Calculated properties

ferroelectric o-phase (Pca21) Hf$_{0.5}$Zr$_{0.5}$O$_{2}$ (001) layer between two grounded Mo (110) contacts, 8 cation planes thick, ordered alloy, bcc Mo strained to fit the film, abrupt single-domain model, polarization counted from cubic fluorite, with Pt in place of the metal of the electrode's first plane at its top interface, polarized away from the top interface, at the interface that the polarization points toward
functional: r2SCAN+rVV10
remark: not checked against measurements; an electrode reconstructed; the film reconstructed here
areal number density of film Zr to electrode Mo contacts: 13.9 per nm²
min. contact length (film Zr to electrode Mo): 2.81 angstrom
average Zr(film)–Mo(electrode) bond length: 3.20 angstrom